DFT results

Calculations on monoclinic ordered SiS0.5Te1.5 (space group Cm) with rVV10 yield an energy of formation of -0.13 eV per atom.

Calculations on SO2 (space group Ama2) with HSE06 hybrid DFT (remark: doubtful: it includes the strain energy of another functional's geometry) yield an energy of formation of -0.84 eV per atom.

With r2SCAN meta-GGA, we obtain for tetragonal In2SnTe (space group I-42d) an energy of formation of -0.24 eV per atom.

Calculations on orthorhombic Ga3P2As (space group Imm2) with GGA-PBEsol yield an energy of formation of -0.37 eV per atom.

Calculations on tetragonal MoHfFeAl (space group P4mm) with HSE06 hybrid DFT (remark: doubtful: it includes the strain energy of another functional's geometry) yield an energy of formation of 0.02 eV per atom.

With TPSS, we obtain for trigonal ZrAs2O6F2 (space group P-3m1) (remark: doubtful: it includes the strain energy of another functional's geometry) an energy of formation of -1.98 eV per atom.

With MACE-MPA-0 (machine-learned potential), we obtain for tetragonal Sc3Pt2Zn (space group P4/mmm) an energy of formation of -0.97 eV per atom.

Calculations on cubic BaSrCdMoO6 (space group F-43m) with vdW-DF-C09 yield an energy of formation of -2.67 eV per atom.

With r²SCAN+SOC, we obtain for TaMo2SiC4 (space group P3m1) an energy of formation of 0.14 eV per atom.

With GGA-PBEsol, we obtain for monoclinic BaTi2O5 (space group C2) an energy of formation of -3.20 eV per atom.

With r2SCAN meta-GGA, we obtain for rhombohedral SrCu2Zn (space group R-3m) an energy of formation of -0.16 eV per atom.

With r²SCAN+D3(BJ)-ATM, we obtain for LiGaSTe (space group Cc) (remark: doubtful: it includes the strain energy of another functional's geometry) an energy of formation of -0.97 eV per atom.